DFT results

r2SCAN with half a core hole predicts that an O atom (neighbours Ga at 1.82 Å (which has 4 O), Ga at 1.91 Å (5 O), In at 2.15 Å (6 O)) in amorphous In-Ga oxide (In:Ga = 3:1) (defect-free, quenched sample 4, 1 eV broadening, energy scale calibrated to ZnO's measured peak) (remark: not checked against measurements; a learned potential made the glass) has a peak cross-section of the O K-edge absorption (1st of 3 peaks) of 1.02 Mb, a peak cross-section of the O K-edge absorption (2nd of 3 peaks) of 1.06 Mb and a peak cross-section of the O K-edge absorption (3rd of 3 peaks) of 0.88 Mb.
r2SCAN with half a core hole gives an O atom (neighbours Ga at 1.84 Å (which has 4 O), Zn at 1.91 Å (4 O), Zn at 2.24 Å (4 O), In at 2.27 Å (5 O)) in InGaZnO4 (amorphous) (defect-free, melt-quenched sample 2, broadened by 1 eV, energy scale aligned to the experimental peak of ZnO) (remark: not checked against measurements; a learned potential made the glass) a peak cross-section of the O K-edge absorption (1st of 4 peaks) of 0.94 Mb, a peak cross-section of the O K-edge absorption (2nd of 4 peaks) of 1.18 Mb, a peak cross-section of the O K-edge absorption (3rd of 4 peaks) of 1.12 Mb and a peak cross-section of the O K-edge absorption (4th of 4 peaks) of 0.44 Mb.
r2SCAN with half a core hole gives an O atom (of a hydroxyl; neighbours In at 2.21 Å (which has 6 O), In at 2.25 Å (5 O), In at 2.37 Å (6 O); H at 1.000 Å; 1.0 Å from the defect) at interstitial H (charge +1; as a hydroxyl; nearest metals Zn at 2.3 Å, In at 2.6 Å, In at 2.7 Å, In at 2.8 Å and In at 2.9 Å) in amorphous In-Ga-Zn oxide (In:Ga:Zn = 5:1:3) (1 eV broadening, energy scale calibrated to ZnO's measured peak) (remark: not checked against measurements; a learned potential made the glass) a peak cross-section of the O K-edge absorption (1st of 3 peaks) of 0.76 Mb, a peak cross-section of the O K-edge absorption (2nd of 3 peaks) of 0.67 Mb and a peak cross-section of the O K-edge absorption (3rd of 3 peaks) of 1.25 Mb.
r2SCAN with half a core hole gives an O atom (neighbours Ga at 1.78 Å (which has 5 O), Ga at 1.78 Å (4 O)) in Ga2O3 (amorphous) (defect-free, melt-quenched sample 2, broadened by 1 eV, energy scale aligned to the experimental peak of ZnO) (remark: not checked against measurements; a learned potential made the glass) a peak cross-section of the O K-edge absorption (1st of 3 peaks) of 0.70 Mb, a peak cross-section of the O K-edge absorption (2nd of 3 peaks) of 1.21 Mb and a peak cross-section of the O K-edge absorption (3rd of 3 peaks) of 0.61 Mb.
LAK with a full core hole on r2SCAN geometries gives an O atom (neighbours Ga at 1.88 Å (which has 4 O), In at 2.13 Å (5 O), In at 2.20 Å (5 O), In at 2.59 Å (4 O); 2.74 Å from the defect) at an O vacancy (charge 0; the missing O was bonded to 2 In and 1 Zn; nearest metals In at 2.0 Å, Zn at 2.1 Å, In at 2.6 Å, In at 2.7 Å and Ga at 3.4 Å) in amorphous In-Ga-Zn oxide (In:Ga:Zn = 3:1:1) (1 eV broadening, energy scale calibrated to ZnO's measured peak) (remark: not checked against measurements; a learned potential made the glass; it may ionize in a larger cell) a peak cross-section of the O K-edge absorption (1st of 3 peaks) of 1.06 Mb, a peak cross-section of the O K-edge absorption (2nd of 3 peaks) of 0.63 Mb and a peak cross-section of the O K-edge absorption (3rd of 3 peaks) of 0.34 Mb.
LAK with a full core hole on r2SCAN geometries predicts that an O atom (of a hydroxyl; neighbours In at 2.08 Å (which has 4 O), In at 2.15 Å (6 O); H at 0.985 Å; 0.98 Å from the defect) at interstitial H (charge +1; as a hydroxyl; nearest metals Ga at 2.4 Å, In at 2.4 Å, In at 2.7 Å, Zn at 2.8 Å and Zn at 3.0 Å) in amorphous mixed oxide of indium, gallium and zinc in the atomic proportions 2:1:2 (1 eV smearing, energy calibration from the experimental ZnO peak position) (remark: not checked against measurements; a learned potential made the glass) has a peak cross-section of the O K-edge absorption (1st of 3 peaks) of 0.84 Mb, a peak cross-section of the O K-edge absorption (2nd of 3 peaks) of 1.16 Mb and a peak cross-section of the O K-edge absorption (3rd of 3 peaks) of 0.35 Mb.
r2SCAN with half a core hole gives an O atom (neighbours Ga at 1.85 Å (which has 4 O), Zn at 1.99 Å (4 O), Zn at 2.06 Å (4 O), Zn at 2.40 Å (4 O); 2.82 Å from the defect) at an O vacancy (charge 0; the missing O was bonded to 2 Ga and 1 Zn; nearest metals Ga at 1.4 Å, Ga at 1.6 Å, Zn at 1.7 Å, Ga at 3.1 Å and Ga at 3.5 Å) in amorphous mixed oxide of indium, gallium and zinc in the atomic proportions 1:1:4 (1 eV smearing, energy calibration from the experimental ZnO peak position) (remark: not checked against measurements; a learned potential made the glass) a peak cross-section of the O K-edge absorption (1st of 4 peaks) of 1.10 Mb, a peak cross-section of the O K-edge absorption (2nd of 4 peaks) of 1.26 Mb, a peak cross-section of the O K-edge absorption (3rd of 4 peaks) of 0.63 Mb and a peak cross-section of the O K-edge absorption (4th of 4 peaks) of 0.60 Mb.
r2SCAN with a full core hole predicts that an O atom (neighbours Ga at 1.86 Å (which has 4 O), Ga at 1.96 Å (4 O), In at 2.27 Å (5 O), In at 2.57 Å (6 O); 2.08 Å from the defect) at an O vacancy (charge 0; the missing O was bonded to 1 In, 2 Ga and 1 Zn; nearest metals In at 1.7 Å, Ga at 2.0 Å, Zn at 2.1 Å, Ga at 2.2 Å and In at 3.7 Å) in amorphous mixed oxide of indium, gallium and zinc in the atomic proportions 3:1:2 (1 eV smearing, energy calibration from the experimental ZnO peak position) (remark: not checked against measurements; a learned potential made the glass; it may ionize in a larger cell) has a peak cross-section of the O K-edge absorption (1st of 3 peaks) of 1.13 Mb, a peak cross-section of the O K-edge absorption (2nd of 3 peaks) of 0.81 Mb and a peak cross-section of the O K-edge absorption (3rd of 3 peaks) of 0.58 Mb.
r2SCAN with a full core hole predicts that an O atom (of a hydroxyl; neighbours Zn at 2.04 Å (which has 4 O), Zn at 2.05 Å (4 O), In at 2.24 Å (6 O); H at 0.970 Å; 0.97 Å from the defect) at interstitial H (charge +1; as a hydroxyl; nearest metals Zn at 2.5 Å, Zn at 2.5 Å, In at 2.8 Å, In at 2.9 Å and In at 3.1 Å) in amorphous In-Zn mixed oxide with a molar In-to-Zn ratio of 1:1 (1 eV smearing, energy calibration from the experimental ZnO peak position) (remark: not checked against measurements; a learned potential made the glass) has a peak cross-section of the O K-edge absorption (1st of 3 peaks) of 1.39 Mb, a peak cross-section of the O K-edge absorption (2nd of 3 peaks) of 1.18 Mb and a peak cross-section of the O K-edge absorption (3rd of 3 peaks) of 0.43 Mb.
r2SCAN with half a core hole gives an O atom (neighbours Zn at 1.89 Å (which has 4 O), In at 2.04 Å (5 O), In at 2.05 Å (5 O)) in amorphous mixed oxide of indium, gallium and zinc in the atomic proportions 4:2:3 (defect-free, melt-quenched sample 3, broadened by 1 eV, energy scale aligned to the experimental peak of ZnO) (remark: not checked against measurements; a learned potential made the glass) a peak cross-section of the O K-edge absorption (1st of 6 peaks) of 0.78 Mb, a peak cross-section of the O K-edge absorption (2nd of 6 peaks) of 0.88 Mb, a peak cross-section of the O K-edge absorption (3rd of 6 peaks) of 0.90 Mb, a peak cross-section of the O K-edge absorption (4th of 6 peaks) of 0.87 Mb, a peak cross-section of the O K-edge absorption (5th of 6 peaks) of 0.44 Mb and a peak cross-section of the O K-edge absorption (6th of 6 peaks) of 0.40 Mb.
r2SCAN with a full core hole gives an O atom (neighbours Ga at 1.90 Å (which has 4 O), Zn at 1.99 Å (4 O), Zn at 2.05 Å (5 O), Zn at 2.21 Å (4 O)) in amorphous mixed oxide of indium, gallium and zinc in the atomic proportions 1:3:6 (defect-free, melt-quenched sample 3, broadened by 1 eV, energy scale aligned to the experimental peak of ZnO) (remark: not checked against measurements; a learned potential made the glass) a peak cross-section of the O K-edge absorption (1st of 3 peaks) of 1.42 Mb, a peak cross-section of the O K-edge absorption (2nd of 3 peaks) of 0.64 Mb and a peak cross-section of the O K-edge absorption (3rd of 3 peaks) of 0.52 Mb.
LAK with a full core hole on r2SCAN geometries gives an O atom (neighbours Zn at 1.91 Å (which has 5 O), Zn at 1.99 Å (4 O), Zn at 2.05 Å (4 O), In at 2.11 Å (5 O)) in amorphous In-Zn mixed oxide with a molar In-to-Zn ratio of 1:3 (defect-free, melt-quenched sample 4, broadened by 1 eV, energy scale aligned to the experimental peak of ZnO) (remark: not checked against measurements; a learned potential made the glass) a peak cross-section of the O K-edge absorption (1st of 3 peaks) of 0.79 Mb, a peak cross-section of the O K-edge absorption (2nd of 3 peaks) of 1.05 Mb and a peak cross-section of the O K-edge absorption (3rd of 3 peaks) of 0.61 Mb.